Simulation summary

formula & system & method & remark & result \\
\hline
Hf0.5Zr0.5O2:Sr (Pca2₁, 3.12% cation-site substitution, 1.56% of O sites vacant for charge balance) & biaxially strained (0%) (001) film, single Zr16Hf15SrO63 SQS, coherent polarization reversal through the tetragonal structure & r²SCAN+rVV10 & not checked against measurements & ΔEsw (switching barrier) 58.6 meV per formula unit; energy offset of the reversed-polarization state from the starting state, without dopant migration 29.6 meV per formula unit; ½ΔP on switching, c-axis component 48.5 μC/cm2 \\
polar orthorhombic (Pca21) HfO2 with Mg on 6.25% of the cation sites and compensating vacancies on 3.12% of the O sites & (111) film at 0% biaxial strain, one quasi-random Hf30Mg2O62 cell, uniform polarization reversal through the tetragonal structure & DFT (r2SCAN) & not checked against measurements; the tetragonal structure is distorted & ΔEsw (switching barrier) 47.0 meV per formula unit; energy offset of the reversed-polarization state from the starting state, without dopant migration 2.7 meV per formula unit; ½ΔP on switching, c-axis component 45.2 μC/cm2 \\
Pca21-phase ZrO2 with magnesium on 3.12% of its cation sites, 1.56% of its O sites vacant to compensate and a further 1.56% vacant without compensation & zero stress, one Zr31MgO62 SQS supercell, best unconstrained minimum-energy path found for switching 32 f.u. & r²SCAN+rVV10 & not checked against measurements; may be too high; a path that begins at a vacancy wasn't tried & ΔEsw (switching barrier) 34.8 meV per formula unit \\
Hf0.5Zr0.5O2 in the polar orthorhombic Pca2_1 structure with N substituted on 1.56% and F on 1.56% of the anion sites & zero stress, one Hf16Zr16O62NF SQS supercell, best unconstrained minimum-energy path found for switching 32 f.u. & DFT-PBEsol & not checked against measurements & ΔEsw (switching barrier) 54.8 meV per formula unit \\
wurtzite AlN alloyed with Mg and Si at 16.7% and 16.7% of the cation sites, respectively & (0001) thin film, in-plane biaxial strain +2%, one Al32Mg8Si8N48 quasirandom supercell, homogeneous ferroelectric switching along the path through the planar h-BN-like configuration & HSE06 on r²SCAN+rVV10 geometries & not checked against measurements & ΔEsw (switching barrier) 298.8 meV per formula unit \\
wurtzite AlN with Mg on 8.33% of the cation sites and Zr on 8.33% of the cation sites & (0001) film at -3% biaxial strain, one quasi-random Al40Mg4Zr4N48 cell, lowest unconstrained path found for polarization reversal in 48 formula units & HSE06 on r²SCAN+rVV10 geometries & not checked against measurements & ΔEsw (switching barrier) 86.3 meV per formula unit \\
polar orthorhombic (Pca21) Hf0.75Zr0.25O2 with Mg on 6.25% of the cation sites and compensating vacancies on 3.12% of the O sites & stress-free, one quasi-random Hf23Zr7Mg2O62 cell, uniform polarization reversal with oxygen crossing the cation planes, through Pbcm & DFT (r2SCAN) & not checked against measurements & ΔEsw (switching barrier) 168.9 meV per formula unit; energy offset of the reversed-polarization state from the starting state, without dopant migration 14.0 meV per formula unit; ½ΔP on switching, c-axis component 69.8 μC/cm2 \\
wurtzite AlN alloyed with Be and Ti at 4.17% and 4.17% of the cation sites, respectively & stress-free, single Al44Be2Ti2N48 special quasirandom structure, collective polarization reversal through the hexagonal-BN-like intermediate & DFT (LDA) & not checked against measurements & ΔEsw (switching barrier) 161.7 meV per formula unit; energy offset of the reversed-polarization state from the starting state, without dopant migration -0.3 meV per formula unit; ½ΔP on switching, c-axis component 135.1 μC/cm2 \\
wurtzite-type AlN containing 8.33 at.% substitutional phosphorus on an anion basis & unstressed, Al48P4N44 simulation cell, collective (uniform) polarization switching through a layered hexagonal intermediate structure & r²SCAN+rVV10 & not checked against measurements & ΔEsw (switching barrier) 357.1 meV per formula unit; energy offset of the reversed-polarization state from the starting state, without dopant migration 0.0 meV per formula unit; ½ΔP on switching, c-axis component 127.1 μC/cm2 \\
HfO2:Er (Pca2₁, 6.25% cation-site substitution, 1.56% of O sites vacant for charge balance) & biaxially strained (-2%) (111) film, single Hf30Er2O63 SQS, coherent polarization reversal through the tetragonal structure & DFT (LDA) & not checked against measurements & ΔEsw (switching barrier) 50.8 meV per formula unit; energy offset of the reversed-polarization state from the starting state, without dopant migration 16.4 meV per formula unit; ½ΔP on switching, c-axis component 54.8 μC/cm2 \\
polar o-ZrO2 co-doped on the cation sublattice with Ca (6.25%) and W (6.25%) & no applied stress, one quasirandom Zr28Ca2W2O64 supercell, single-domain homogeneous reversal, Pbcm-mediated, O crossing from one side of the cation planes to the other & DFT (r2SCAN) & not checked against measurements & ΔEsw (switching barrier) 130.1 meV per formula unit; energy offset of the reversed-polarization state from the starting state, without dopant migration 0.7 meV per formula unit; ½ΔP on switching, c-axis component 69.2 μC/cm2 \\
Hf0.5Zr0.5O2:Mg (Pca2₁, 3.12% cation-site substitution, 1.56% of O sites vacant for charge balance) & film orientation (001), biaxial strain +1%, one Zr16Hf15MgO63 SQS, switching path: uniform, polar ↔ spacer layer swap & HSE06 on r²SCAN+rVV10 geometries & not checked against measurements; may be too low, as this method's own top may lie elsewhere & ΔEsw (switching barrier) 25.5 meV per formula unit \\
wurtzite AlN alloyed with Mg and Hf at 8.33% and 8.33% of the cation sites, respectively & (0001)-oriented film at -2% biaxial strain, single Al40Mg4Hf4N48 special quasirandom structure, lowest unconstrained polarization-switching path found for 48 formula units & DFT-PBEsol & not checked against measurements & ΔEsw (switching barrier) 91.6 meV per formula unit \\
polar orthorhombic (Pca21) ZrO2 with Nb on 6.25% of the cation sites and N on 3.12% of the anion sites & unstressed, a single quasi-random Zr30Nb2O62N2 supercell, uniform P reversal in which polar and spacer layers trade places & HSE06 on r²SCAN+rVV10 geometries & not checked against measurements; the band's highest image may be no saddle; may be too low, as this method's own top may lie elsewhere; another path to the same state is lower & ΔEsw (switching barrier) 34.9 meV per formula unit \\
polar o-HfO2 co-doped on the cation sublattice with Ca (3.12%) and W (3.12%) & unstressed, a single quasi-random Hf30CaWO64 supercell, uniform P reversal in which polar and spacer layers trade places & r²SCAN+rVV10 & not checked against measurements; another path to the same state is lower & ΔEsw (switching barrier) 75.2 meV per formula unit \\
wurtzite AlN alloyed with Zn and Sn at 25% and 25% of the cation sites, respectively & zero stress, one Al24Zn12Sn12N48 SQS supercell, best unconstrained minimum-energy path found for switching 48 f.u. & DFT-PBEsol & not checked against measurements & ΔEsw (switching barrier) 87.8 meV per formula unit \\